DFT results

Q: What does RPBE//rev-vdW-DF2 give for the reaction MoO2(acac)2* → MoO(acac)2* + O* on Mo(110) precovered with 14.3 Zn per nm² (1.75 nm² cell, acac: acetylacetonate)?
A: The energy of the transition state relative to the gas-phase reactant is 2.26 eV.